Computed values

When Cd1 O6 Zn5 (P3m1, #156) (+1% biaxial strain in the (0001) plane, other dimensions held) is calculated with PBE (remark: doubtful: the gap is so narrow that the bands may be inverted), the electron effective mass is 0.08 m_e.

We ran RPBE on Li4 O1 S3 Sn1 (Cmc2₁, #36) and found that its electron effective mass is 0.55 m_e.

We ran GFN1-xTB (tight binding) on molybdenum sulfide selenide (MoSeS) (P-3m1, #164) (+1.6% biaxial strain in the (0001) plane) (remark: doubtful: it relaxed to a cell whose proportions differ from the given one's by over 8%) and found that its electron effective mass is 0.79 m_e.

We ran PBEsol on Sn3Ge3N8 (Pm) and found that its electron effective mass is 0.16 m_e.

When Cd2 O8 S1 Se1 (Amm2, #38) (-0.8% biaxial strain in the (001) plane) is calculated with PBE+D3(BJ), the electron effective mass is 0.41 m_e.

When Al1 C2 Nb1 (P6₃mc, #186) is calculated with PBE, the electron effective mass is 0.51 m_e.

When Al3 N8 Sc3 Y2 (Cm, #8) (-0.8% biaxial strain in the (010) plane) is calculated with r²SCAN, the electron effective mass is 0.46 m_e.

When MgZnO2 (P3m1) (-3.6% biaxial strain in the (0001) plane) is calculated with PBEsol, the electron effective mass is 0.27 m_e.